DFT results

## CdMn3N (space group No. 221), on the lattice of Mn3ZnN
PET-OMat-S (machine-learned potential) results
lowest zone-center optical phonon frequency (negative if imaginary): 166.4 cm⁻¹

## Al2Cu2NiIrTi2 (space group No. 115)
vdW-DF3-opt1 results
density of states within about 0.2 eV of the Fermi energy: 0.651 states/eV per atom

## Cs3F2Cl (space group No. 164)
r²SCAN+SOC results
remark: doubtful
harmonic average of the effective mass of holes over crystal directions: 4.073 mₑ

## Ca4SSe3 (space group No. 65), -3.6% biaxial strain in the (001) plane
DFT (r2SCAN) results
atomic volume: 24 Å³/atom

## Cd2AuZr (space group No. 123)
hybrid DFT (HSE06) results
remark: without LO-TO splitting
top zone-centre optical mode: 190 cm⁻¹

## MgCa2S3 (space group No. 164)
PET-MAD-S 1.6 (machine-learned potential) results
atomic volume: 21 Å³/atom

## InAl2GaAsBi3 (space group No. 6), at 2 GPa
DFT (r2SCAN) results
remark: without LO-TO splitting
top zone-centre optical mode: 325 cm⁻¹

## BiCdRbI6 (space group No. 149), at 6 GPa
DFT (r2SCAN) results
atomic volume: 37 Å³/atom